First-principles data

| crystal | symmetry | method | G₀W₀ margin of the topological class [eV] |
|---|---|---|---|
| monoclinic NbAs2 | C2/m | G0W0 from HSE06 with spin-orbit coupling | 0.31 |